Simulation summary

encounter complex in the gas-phase protolytic reaction of WOCl3F with HF yielding WOCl2F2 and HCl, singlet by r2SCAN-D4//ωB97X-D3(BJ) (remark: not checked against measurements) => enthalpy at 298 K with respect to the infinitely separated reactants -32.9 kJ mol⁻¹
HfH(NH)Cl* on Hf/N-terminated HfN(100) by r2SCAN+rVV10//rev-vdW-DF2 (remark: the same calculation in rev-vdW-DF2 missed its lab check) => formation energy w.r.t. Hf(s) + HCl(g) + NH3(g) + H2(g) -4.69 eV
gallium aluminum nitride GaAl7N8 in Cm, Pd at an interstitial site (Pd(i)), an ordered alloy by r2SCAN (remark: the spin is unsure; a lower state may be missing) => unpaired-electron count n_unp at a net charge of +4 0.0, unpaired-electron count n_unp at a net charge of +3 1, unpaired-electron count n_unp at a net charge of +2 2, unpaired-electron count n_unp at a net charge of +1 1, unpaired-electron count n_unp at a net charge of 0 0.0, unpaired-electron count n_unp at a net charge of -1 1
reaction 2 Ru(Me-amd)2(CO)2(g) + 3 SiH4(g) → Ru2Si3(s) + 4 CH3NCCH2(g) + 2 C2H4(g) + 4 CO(g) + 4 H2(g) + 4 NH3(g), Me-amd: N,N'-dimethylacetamidinate by CCSD(T) with measured sublimation enthalpies and rev-vdW-DF2's formation energy of the solid => enthalpy of reaction at 298 K 3.99 eV
SiO2/Si(111), Si atom (bonded to 4 Si at 2.36 to 2.42 Å; 2.4 Å from the defect's centre; 1.5 Å into the Si from the interface) at a Si vacancy (charge -1; spin moment 1 μB; 0.9 Å into the Si from the interface) in a stack by PBEsol ΔSCF on HSE06 geometries (remark: atoms' shifts narrowly missed their lab check; one small model of the interface; the carrier is trapped on other atoms nearby; the frozen core made Si's shifts 12% too large in test molecules) => initial-state term of ΔE_B(Si 2p) relative to the same atom in the defect-free model -0.33 eV, Si 2p ΔBE, final-state part (with defect minus without, same atom) -0.02 eV
reactant complex of the gas-phase abstraction Rh(EtCp)(CO)2 + OH → Rh(cyclo[C(CH2CH2)CHCHCHCH])(CO)2 + H2O, doublet by ωB97M-V//ωB97X-D3(BJ) (remark: not checked against measurements) => enthalpy at 298 K with respect to the infinitely separated reactants -73.7 kJ mol⁻¹
4H-CSi in P63mc, pair made of a C-site vacancy and Si-site Sc (V(C)–Sc(Si)), 4H polytype, charge +1, on the C site with 4 Si at 1.88 to 1.90 Å and the Si site with 4 C at 1.88 to 1.89 Å, atom: Sc with 4 C at 2.12 to 2.90 Å, part of the defect by r2SCAN (remark: the vacancy's electrons may be shared out unevenly) => ground-state Bader charge of Sc 1.67 e
amorphous InGaZnO4, O atom (neighbours Zn at 2.05 Å (which has 4 O), In at 2.08 Å (5 O), In at 2.12 Å (5 O), In at 2.23 Å (5 O); 4.55 Å from the defect) at an O vacancy holding one H (charge 0; as H on metal; the missing O was bonded to 1 In, 2 Ga and 1 Zn; nearest metals Ga at 1.8 Å, Zn at 2.1 Å, In at 2.3 Å, Ga at 2.4 Å and In at 3.3 Å) by HSE06 on r2SCAN geometries (remark: not checked against measurements; a learned potential made the glass; it may ionize in a larger cell; this form is never the stable one in HSE06) => Fermi contact coupling A_iso of ¹⁷O -108 MHz, principal ¹⁷O HFCC (smallest in magnitude) -97.0 MHz, ¹⁷O hyperfine coupling A_yy (intermediate-magnitude principal value) -97.0 MHz, principal ¹⁷O hyperfine coupling constant of largest magnitude -130 MHz